Simulation summary

## C10H12N2 (space group Cc)
r2SCAN+rVV10 results
electron effective mass: 5.50 mₑ

## orthorhombic Cu3Mn4O12 (space group No. 71)
r2SCAN+U results
mean atoms-in-molecules (AIM) basin volume for Cu: 8.2 Å^3
mean atoms-in-molecules (AIM) basin volume for Mn: 6.6 Å^3
mean atoms-in-molecules (AIM) basin volume for O: 10.7 Å^3

## tetragonal ordered Sr0.8Ca0.2O (space group No. 87)
DFT (r2SCAN) results
shortest Ca–O bond length: 2.45 Å
shortest Sr–O bond length: 2.53 Å

## ZnFeSnF6 (space group C2)
r2SCAN+U results
modulus of rigidity (G): 19.4 GPa
Young's modulus: 52.3 GPa
Poisson's ratio: 0.35
volumetric mass density: 4.54 g/cm³
B: 56.9 GPa
universal anisotropy index A^U: 1.1

## tetragonal Ni4Rh (space group No. 139)
DFT (r2SCAN) results
magnetic polarization J: 0.81 T
spin polarisation at the Fermi level: -70 %

## monoclinic Ag3OsI2Br6 (space group No. 12)
r2SCAN+rVV10 results
net magnetic moment μ: 0.00 μB/atom

## orthorhombic CsBaTiF6 (space group No. 74)
r2SCAN+U results
cesium 5p occupation number per atom: 6.0
centroid of the occupied Cs 5p PDOS (E_VBM = 0): -8.26 eV
barium 5p occupation number per atom: 5.9
centroid of the occupied Ba 5p PDOS (E_VBM = 0): -12.33 eV
titanium 3d occupation number per atom: 2.0
centroid of the occupied Ti 3d PDOS (E_VBM = 0): -3.52 eV

## tetragonal NaLi2Cl3 (space group No. 139)
DFT (r2SCAN) results
electron effective mass: 0.46 mₑ

## monoclinic MgMnAu6 (space group No. 12)
DFT (r2SCAN) results
partial DOS of Mn 3d states at E_F per eV and Mn atom: 0.30
partial DOS of Au 5d states at E_F per eV and Au atom: 0.073

## tetragonal CrNi12Zn3 (space group No. 123)
DFT (r2SCAN) results
bulk modulus K: 193 GPa

## trigonal Zr3SnCN (space group No. 164)
DFT (r2SCAN) results
real part of the dielectric constant at a wavelength of 633 nm: -1.8
ε″(633 nm): 23

## orthorhombic Sr4PdCu3 (space group No. 25)
DFT (r2SCAN) results
V/N: 28.1 A^3/atom